Calculated properties

SnBiSbTe4, 2D sheet by HSEsol => computed minimum direct band gap 1.040 eV
HfV3O8 (Immm) by PBE (remark: doubtful) => maximum site-projected spin moment 0.855 Bohr magnetons
SrLuNi2O5 (Pmma) by PBE+U => enthalpy of formation -2.34 eV per atom
MoSe2, 2D sheet, +2% biaxial strain in its plane by r2SCAN => IP 5.63 eV